At the DFT-r2SCAN level, Ag2CsBrCl2 in Cmcm, no. 63 shows an avg. distance from Cl to its 2 NNs of 2.539 Å.
At the DFT-HSE06 level, the neutral Cu(Fe) defect in AlCuFeTi in F-43m, no. 216 (cell size N_atoms = 32) shows a N(E) within ~0.4 eV of EF of 0.554 states/eV per atom.
According to EV93, a (010) slab of AlIn4P2Sb3 in Cm, no. 8 (4.4 Å thick film) has an ionization potential of 4.79 eV.
At the r2SCAN0 level, the neutral Vac(Sb) defect (site 2 of 3) in Ga2In4As3Sb3 in P3m1, no. 156 (cell size N_atoms = 36) (remark: doubtful: the moment doesn't fit the electron count, so bands are partly filled on this k-mesh) shows a calculated gap between the highest occupied and lowest unoccupied levels of 0.000 eV, a net magnetic moment of the simulation cell (spin only) of 1.5 μB, a largest local spin magnetic moment μ_spin of 0.183 μB and a calculated widest DOS gap near the Fermi level EF of 0.563 eV.